Simulation summary

crystal & symmetry & system & functional & remark & result \\
\hline
monoclinic ZrO2 & - & La atom occupying a Zr lattice site, charge 0, spin 1/2, about C1 symmetry, nucleus: Zr with 7 O at 2.01 to 2.34 Å, 2.12 Å from the atom with the most spin & PBEsol on HSE06 geometries & a lower, rearranged state exists & ⁹¹Zr quadrupole coupling constant CQ -43.6 MHz; atomic spin population (Voronoi partitioning) -0.010 electrons \\
ordered Hf0.5Zr0.5O2 & Pc & missing Hf atom, polar orthorhombic phase, Hf and Zr in alternate (001) planes, charge -1, spin 1/2, about C1 symmetry, nucleus: Zr with 7 O at 2.04 to 2.29 Å, 5.12 Å from the atom with the most spin & DD-PBE0 on HSE06 geometries & the state is in doubt; the sign means little, as η is near 1 & ⁹¹Zr quadrupole coupling constant CQ 27.4 MHz \\